Computed values

We ran r2SCAN+SOC on monoclinic TiNbC (#8) (remark: doubtful: the cell and its end members may not have kept one structure) and found that its excess enthalpy over a mechanical mixture of P-3m1 Nb₂C and P-3m1 Ti₂C is -1.655 meV atom⁻¹.

We ran r2SCAN on trigonal TiNb₅C₃ (#157) (remark: doubtful: the cell and its end members may not have kept one structure) and found that its excess enthalpy over a mechanical mixture of P-3m1 Nb₂C and P-3m1 Ti₂C is -4.391 meV atom⁻¹.